First-principles data

Interstitial H in Y5ZrN6 (space group C2/m) was studied in r2SCAN, where its binding energy of one added H atom equals -0.68 eV, its volume that one added H atom takes up equals 4.0 Å³ and its change of the cell's net moment with one H atom added equals 0.00 μB.